Computed values

InP (F$\bar{4}$3m, cubic), substitutional Cu on the In site at the In core of the undissociated 60° dislocation, Burgers vector 1/2⟨110⟩, line along ⟨110⟩, glide plane (111), core structure: glide set, with a 5/7 ring and a single period, one defect per 16.7 Å of line by DFT (r2SCAN) (remark: this method missed its lab check in Si) → binding energy to the dislocation (positive = attractive) at a Fermi level 0.22 eV above the VBM 1.44 eV, binding energy to the dislocation (positive = attractive) at a Fermi level 0.89 eV above the VBM 0.80 eV
SiC (P63mc), W on Si's site at the Si core of the basal 90° Shockley partial, 4H polytype, Burgers vector 1/3⟨1-100⟩, line along ⟨11-20⟩, glide plane (0001), core structure: glide set, with the double-period reconstruction, one defect per 12.3 Å of line by HSE06 on r²SCAN geometries (remark: the same calculation in r2SCAN missed its lab check in Si) → segregation energy from the bulk (charge state +1) to the dislocation core (charge state 0), Fermi level at mid-gap, sign chosen so that positive means attraction 1.09 eV, segregation energy to the dislocation for charge state +2, sign chosen so that positive means attraction 0.72 eV, segregation energy to the dislocation for charge state +1, sign chosen so that positive means attraction 1.08 eV, segregation energy to the dislocation for charge state 0, sign chosen so that positive means attraction 1.21 eV
AlN (P6$_3$mc, hexagonal), Co substituting for Al at a mixed (a+c) threading dislocation, Burgers vector 1/3⟨11-23⟩, line along [0001], glide plane (1-100), lowest core structure found, one defect per 10.0 Å of line by HSE06 on r²SCAN geometries (remark: the same calculation in r2SCAN missed its lab check in Si; may not be converged with the cell's size) → segregation energy to the dislocation for charge state -1, sign chosen so that positive means attraction 1.17 eV, segregation energy to the dislocation for charge state +1, sign chosen so that positive means attraction 2.26 eV, segregation energy to the dislocation for charge state 0, sign chosen so that positive means attraction 1.56 eV, segregation energy to the dislocation for charge state -2, sign chosen so that positive means attraction 2.98 eV
GaSb (F$\bar{4}$3m, cubic), interstitial Zn at the core of the 90° Shockley partial dislocation with Ga core atoms, Burgers vector 1/6⟨112⟩, line along ⟨110⟩, glide plane (111), core structure: glide set, with the double-period reconstruction, one defect per 17.3 Å of line by HSE06 on r²SCAN geometries (remark: the same calculation in r2SCAN missed its lab check in Si; an electronic state is unsure) → segregation energy to the dislocation for charge state 0, sign chosen so that positive means attraction 0.79 eV